Calculated properties

Formula; Symmetry; System; Functional; Remark; Result
orthorhombic Ge2Ni3Pt3Si4; Pmm2; -; PBEsol; -; D(E) averaged from about 0.4 eV below to about 0.4 eV above EF 0.298 states/eV per atom
tetragonal Fe3O4; I4_1/amd; Si replacing Fe (4-fold site), on 1 of 12 sublattice sites; PBEsol; doubtful: two programs disagree under PBEsol; substitution energy -1.55 eV
trigonal Al8C8PbV15; P3m1; -; HSE06; -; D(E) averaged from about 0.4 eV below to about 0.4 eV above EF 0.394 states/eV per atom
tetragonal AgGaS2; -; Lu replacing Ag, on 1 of 10 sublattice sites; HSE06; doubtful: it includes the strain energy of another functional's geometry; substitution energy 0.20 eV
tetragonal FeO6ReSr2; I4/m; -; PBEsol; doubtful; "D(E) averaged from about 0.4 eV below to about 0.4 eV above EF 0.331 states/eV per atom; spin polarization P close to the Fermi level -64.32 %; largest on-site spin moment 3.526 μB"
(001) orthorhombic NbPRu surface; Pnma; 3.6 Å thick film; r2SCAN+D3(BJ)-ATM; -; D(E) averaged from about 0.2 eV below to about 0.2 eV above EF 0.980 states/eV per atom
tetragonal Al4Ru5Ta; P4/mmm; Mn replacing Ru (next to 4 Al, 6 Ru and 4 Ta), on 1 of 20 sublattice sites; r2SCAN+rVV10; -; substitution energy 1.29 eV
(11-20) trigonal Ge3NiPt2Ti3 surface; P3m1; 4.1 Å thick film; PBEsol; -; surface energy σ 2.03 J/m^2